Simulation summary

According to r2SCAN+rVV10, the (110) Ni$_{4}$Co surface (I4/m) (7.8-Å-thick slab) has a WF of 4.5 eV.
According to DFT-PBEsol, the (100) NiPdPtCo surface (I$\bar{4}$m2) (5.6-Å-thick slab) has a WF of 5.1 eV.
According to DFT (LDA), the (010) surface of Zr2ZnSi (Amm2) (9.5 Å film) has a WF of 4.0 eV.
According to MVS, the (101) Bi$_{2}$Ti surface (I4/mcm) (8.9-Å-thick slab) has a WF of 4.0 eV.